{"compound": "glassy InGaZnO4", "system": "O atom (bonded to 1 In and 3 Zn; 3.09 Å from the defect) at an O vacancy holding two H (charge +2; as one H on metal and a hydroxyl; the missing O was bonded to 2 In and 1 Zn; nearest metals In at 2.0 Å, In at 2.3 Å, Zn at 2.7 Å, Ga at 3.4 Å and Ga at 3.6 Å)", "method": "LAK on r2SCAN geometries", "remark": "such values missed their lab check; a learned potential made the glass; the structure isn't a minimum in HSE06", "¹⁷O C_Q [MHz]": -0.86}